First-principles data

We ran r2SCAN+rVV10 on the etch step (*Si)2SiF2 + H2O(g) → (*Si)SiF2(OH) + *SiH (H2O breaking the Si-Si back bond; once the site has reacted with 1 HF) on mono-H-terminated Si(100)-(2×1) (one H bonded to each dimer atom) (1.18 nm² cell) (remark: not checked against measurements) and found that its adsorption energy before reaction (negative if bound) is -0.26 eV and its reaction energy from the separated reactants to the product is -0.87 eV.
When the reaction O-H* + Si2Cl6 → O-Si(SiCl3)Cl2* + HCl (first ligand exchange; SiCl3 = trichlorosilyl) on amorphous SiO2 with 4.1 OH/nm² (1.45 nm² cell) is calculated with ωB97M-V//r2SCAN+rVV10 (remark: not checked against measurements; one patch of a glass that a learned potential made), the adsorption energy before reaction (negative if bound) is -0.84 eV, the reaction energy ΔE, separated reactants → separated products is -0.65 eV, the E_rxn at the most stable site found (separated products vs. separated reactants) is -0.73 eV, the energy of the adsorbed products relative to the separated reactants, before desorption is -0.98 eV and the E_des (product) is 0.32 eV.